amorphous In-Zn oxide (In:Zn = 1:1), O atom (bonded to 2 In and 2 Zn; 2.39 Å from the defect) at an O vacancy with one H 4.2 Å away (charge +1; as H on metal; the missing O was bonded to 3 In and 1 Zn; the metals nearest to the vacant site are In at 2.0 Å, In at 2.3 Å, In at 2.5 Å, Zn at 2.6 Å and Zn at 2.6 Å) by DFT (r2SCAN) (remark: such values missed their lab check; a learned potential made the glass) -> ¹⁷O NMR quadrupolar coupling parameter C_Q 1.21 MHz, asymmetry parameter of the nuclear quadrupole interaction 0.67